Computed values

Au₂InSb [Pm], +1.5% [010] uniaxial strain by r2SCAN+SOC -> density of states N(E) averaged over approximately EF ± 0.2 eV 0.386 states/eV per atom, average Fermi velocity 9.085 10⁵ m/s, strain energy 0.695 meV/atom, σ_uniaxial (tensile > 0) 0.489 GPa
AuAgSe₂ [C2/m] by PBEsol -> density of states N(E) averaged over approximately EF ± 0.2 eV 0.204 states/eV per atom, average Fermi velocity 4.838 10⁵ m/s, Hill shear modulus 11.94 GPa, Young's modulus E in the Hill approximation 32.97 GPa, Poisson's ratio νH in the Hill approximation 0.381, speed of sound (longitudinal, polycrystalline) 2.655 km s⁻¹